Computed values

At the PET-MAD level, the (11-1) surface of Ca2Ir2Al (C2/c) shows a ΔE_ads of undissociated H2 (relaxed and computed with an ML potential) of -0.06 eV. According to PET-MAD, the Co1 Ge1 La1 N1 (001) surface (P4/nmm) has a ΔE_ads of undissociated H2 (relaxed and computed with an ML potential) of -0.07 eV.